Formula	Symmetry	Functional	Shear modulus [GPa]	Young's modulus [GPa]
MgVO₃	Cmcm	r2SCAN	36.7	100